Zr3CN2 [P-3m1], O_N, on 1 of 8 sublattice sites
functional: GGA-PBEsol
DOS within ~0.4 eV of EF: 0.306 states/eV per atom

ordered Sn0.25Si0.25Ge0.5 [R3m]
functional: DFT-LDA
DOS within ~0.4 eV of EF: 0.069 states/eV per atom

Co3NiSi8 [C2/m], V_Co^{×} (site 2 of 2), 36-atom supercell
functional: r²SCAN
DOS within ~0.4 eV of EF: 0.230 states/eV per atom

CaCuP [P6_3/mmc], V_P^{×}, 24-atom supercell
functional: WC
DOS within ~0.4 eV of EF: 0.331 states/eV per atom

AuInSeTe [R3m], Hg_In, on 1 of 7 sublattice sites
functional: GGA-PBE
remark: doubtful
DOS within ~0.4 eV of EF: 0.240 states/eV per atom

Hf2TiIrSi4 [Pm]
functional: GGA-PBEsol
DOS within ~0.4 eV of EF: 0.471 states/eV per atom

lanthanum aluminum germanide [I4_1md], V_Ge^{×}, 30-atom supercell
functional: GGA-PBE
DOS within ~0.4 eV of EF: 0.413 states/eV per atom

WFe2B3 [Amm2]
functional: r²SCAN
DOS within ~0.4 eV of EF: 0.449 states/eV per atom
DOS spin polarization near EF: -20.30 %
largest on-site spin moment: 2.139 Bohr magnetons

ordered HfSe1.5Te0.5 [P3m1], Cl_Se (site 1 of 3), on 1 of 12 sublattice sites
functional: PBE+D3(BJ)
DOS within ~0.4 eV of EF: 0.476 states/eV per atom

HfZrS2Te2 [Pm], As substituting for S (site 2 of 4), 25% As
functional: DFT-LDA
DOS within ~0.4 eV of EF: 0.310 states/eV per atom

PtPdGeSi [Pm], Ga substituting for Ge (site 2 of 2), 25% Ga
functional: r2SCAN+rVV10
DOS within ~0.4 eV of EF: 0.241 states/eV per atom

SnC [Pnnm], As substituting for Sn, 25% As
functional: r²SCAN
DOS within ~0.4 eV of EF: 0.232 states/eV per atom

TaNbS3Se [P3m1], Sb_Nb, on 1 of 4 sublattice sites
functional: DFT-LDA
DOS within ~0.4 eV of EF: 0.538 states/eV per atom

Hf2Zr2TiN5 [C2/m]
functional: GGA-PBEsol
DOS within ~0.4 eV of EF: 0.359 states/eV per atom

TiTaAl6 [P4/mmm]
functional: WC
DOS within ~0.4 eV of EF: 0.314 states/eV per atom

TaNb3O8 [Cmmm], N substituting for O (site 2 of 3), 1 in 16
functional: GGA-PBEsol
DOS within ~0.4 eV of EF: 0.454 states/eV per atom

RbHg4As3 [P4/mmm]
functional: WC
DOS within ~0.4 eV of EF: 0.383 states/eV per atom

TaNbSSe3 [P3m1], V_Nb^{×}, 24-atom supercell
functional: DFT-LDA
DOS within ~0.4 eV of EF: 0.587 states/eV per atom

Pd6Pt2GeSi7 [Pm]
functional: GGA-PBE
DOS within ~0.4 eV of EF: 0.287 states/eV per atom

cadmium oxide [Fm-3m], V_O^{×}, 32-atom supercell
functional: GGA-PBEsol
remark: doubtful: the average over energy may be far from the value at the Fermi level itself, and can even change the other way
DOS within ~0.4 eV of EF: 0.041 states/eV per atom

VSiC2 [P3m1], Bi substituting for V (site 2 of 2), 12.5% Bi
functional: r2SCAN+SOC
DOS within ~0.4 eV of EF: 0.366 states/eV per atom

Pt2Ni5 [R-3m], Fe_Ni (site 1 of 3), with 5% iron
functional: GGA-PBE
DOS within ~0.4 eV of EF: 1.318 states/eV per atom
DOS spin polarization near EF: -65.44 %
net spin magnetic moment per cell: 17.95 Bohr magnetons
largest on-site spin moment: 3.055 Bohr magnetons

hafnium indium carbide MAX phase [P6_3/mmc], V_Hf^{×}, 32-atom supercell
functional: GGA-PBE
DOS within ~0.4 eV of EF: 0.419 states/eV per atom

CsCl-type CaTl [Pm-3m], Hf substituting for Ca, 6.25% Hf
functional: r2SCAN+D3(BJ)
DOS within ~0.4 eV of EF: 0.478 states/eV per atom

WRuSi [P31m]
functional: r²SCAN
remark: doubtful: the average over energy may be far from the value at the Fermi level itself, and can even change the other way
DOS within ~0.4 eV of EF: 0.798 states/eV per atom

LaHg2 [P6/mmm], neutral O interstitial, under -1% of biaxial strain in the (0001) plane, 36-atom cell
functional: r2SCAN+D4
DOS within ~0.4 eV of EF: 0.620 states/eV per atom

SnCuO2, Ga_Cu in a sheet, with 25% gallium
functional: r²SCAN
remark: doubtful: the average over energy may be far from the value at the Fermi level itself, and can even change the other way
DOS within ~0.4 eV of EF: 0.158 states/eV per atom

cobalt triphosphide [Im-3]
functional: GGA-PBEsol
remark: doubtful
DOS within ~0.4 eV of EF: 0.052 states/eV per atom

SnPtTe4 [P2/m]
functional: SCAN
DOS within ~0.4 eV of EF: 0.378 states/eV per atom

1T-titanium disulfide [P-3m1], biaxially strained by +1.5% in the (0001) plane
functional: vdW-DF2
remark: doubtful: the average over energy may be far from the value at the Fermi level itself, and can even change the other way
DOS within ~0.4 eV of EF: 0.203 states/eV per atom

silver aluminum telluride [Pm]
functional: r2SCAN+D3(BJ)
DOS within ~0.4 eV of EF: 0.436 states/eV per atom

1T-TaS2 [P-3m1], Se substituting for S, 1 in 18
functional: PBE+D3(BJ)
DOS within ~0.4 eV of EF: 0.435 states/eV per atom